Calculated properties

Ti3Nb2CN4 (R3m), under uniaxial strain of +2% in the [0001] direction
functional: GGA-PBE
N(E) within ~0.2 eV of EF: 0.354 states/eV per atom

Ti2CuAl2 (R3m)
functional: EAM (force field)
c44: 23.53 GPa
νH: 0.350
polycrystalline P-wave velocity: 5.312 km/s
vt (polycrystal): 2.553 km/s
elastic Debye temperature θD: 336.4 K

TaNO (C2/m), -1.6% biaxial strain in the (001) plane
functional: GGA-PBEsol
orientationally averaged effective hole mass (harmonic average): 0.940 mₑ
energy difference ΔE with respect to the unstrained lattice: 10.95 meV per atom
average in-plane stress (σxx + σyy)/2 (tensile > 0): -7.968 GPa

MnCo7 (P4/mmm), +1% biaxial strain in the (001) plane
functional: GGA-PBEsol
N(E) within ~0.2 eV of EF: 1.276 states/eV per atom
spin polarization near EF: -60.77 %
largest single-site spin moment (m_max): 2.823 μB
energy difference ΔE with respect to the unstrained lattice: 0.916 meV per atom
average in-plane stress (σxx + σyy)/2 (tensile > 0): 1.535 GPa